Simulation summary

crystal  symmetry  system  functional  half the trace of the surface stress tensor (tensile positive) [N/m]
NaP15  No. 2  (1-10) surface plane, top layer a half-occupied layer of Na, then P  r2SCAN+rVV10  -0.1
BiCuSe2  No. 62  (001) surface plane, top layer Se, then Cu  r2SCAN+rVV10  0.0
Mg3In  P63/mmc  (10-10) surface, ending in MgIn over 2 Mg  r²SCAN  1.2
bcc niobium  -  (211) surface plane, top layer a half-occupied layer of Nb, then Nb  r²SCAN  2.5
Co3Ga  No. 59  (010) surface plane, top layer a half-occupied layer of Co, then CoGa  r²SCAN  2.0
Mg2NiCu3  No. 166  (10-11) surface plane, top layer a half-occupied layer of Cu, then Mg  r²SCAN  1.5
Ag2PbO2 (silver plumbite)  No. 15  (31-2) surface plane, top layer a half-occupied layer of Ag, then O  r²SCAN  0.1
UPt4Au  No. 216  (100) surface plane, top layer a half-occupied layer of U, then 2 Pt  r²SCAN  2.1
Mg5Rh4Au  No. 123  (101) surface plane, top layer a half-occupied layer of MgAu, then MgRh  r²SCAN  1.5
Rb2Pt3US6  No. 69  (010) surface plane, top layer a half-occupied layer of Rb, then Rb  r²SCAN  -0.1
Ba2Sb2O2Se3  No. 12  (31-1) surface plane, top layer O, then Se  r2SCAN+rVV10  0.2
Fe2AlO4 spinel  Fd-3m  (100) surface, ending in half a plane of Fe2O4 over Al  r²SCAN  0.1
YScZn2Sn2  P63/mmc  (10-10) surface, ending in 0.5 Sc (out of YSc) over Zn (out of ZnSn), Sn (out of ZnSn), YSc0.5 (out of YSc) and ZnSn  r²SCAN  0.7
Sr3Nb2O7  No. 139  (103) surface plane, top layer a half-occupied layer of O, then Sr  r²SCAN  0.6
TlCuHfS3  No. 63  (010) surface plane, top layer Tl, then 2 S  r²SCAN  0.2
L10 PdZn  No. 123  (101) surface plane, top layer PdZn, then PdZn  r²SCAN  2.3